{"compound": "otherwise H-covered Si(001)-2×1", "system": "reaction AsH3(g) → AsH2* + H* (dissociative adsorption) at the two atoms of one dimer (bare Si and bare Si), 2.36 nm² cell", "method": "r2SCAN+rVV10", "zero-point correction to the activation barrier (from the adsorbed state) [eV]": -0.08, "zero-point correction to the transition-state energy (relative to the separated reactants) [eV]": -0.01, "zero-point correction to the adsorption energy before reaction [eV]": 0.07, "zero-point correction to the reaction energy (from the separated reactants to the product) [eV]": 0.06}